## reaction O2* → 2 O* on Si/Ti-terminated C54-TiSi2(131) (axes a < b < c)
RPBE//rev-vdW-DF2 results
remark: not checked against measurements
reaction energy (each species adsorbed separately): -5.19 eV

## reaction O$_{2}$* → 2 O* on Ru(0001) precovered with 3.1 Me-amd per nm², 1.59 nm² cell, Me-amd: N,N'-dimethylacetamidinate
r²SCAN+rVV10//rev-vdW-DF2 results
remark: not checked against measurements
reaction energy (each species adsorbed separately): -3.69 eV

## amorphous Ta3N5, reaction Ta-N + H2S → Ta-SH + H-N of one molecule with one Ta-N bond, mean over 2 typical bonds
r²SCAN+rVV10 results
remark: this method missed its lab check on reaction energies; a learned potential made the glass; the search is unsure in glasses with a metal; many such bonds gave no path; at some sites the attacked bond doesn't fully break; at some sites it includes a lasting rearrangement of the glass
reaction energy (from the free gas and the empty glass, negative if favourable): 0.67 eV

## otherwise clean Si(001)-(2×1) with a Ge top layer, reaction Ge2H5* → GeH2* + GeH3* (decomposition of an adsorbed fragment; the group's GeH3 moves to a surface Ge atom that is three or more bonds from its site, and its Ge atom bonds to a surface Ge atom that is bonded to its site) at the two atoms of one dimer (Ge-Ge2H5 and Ge-H), 2.36 nm² cell
HSE06-D3(BJ)//r²SCAN+rVV10 results
remark: not checked against measurements; other bonds change too; the reference surface relaxed to a lower form
reaction energy: -0.66 eV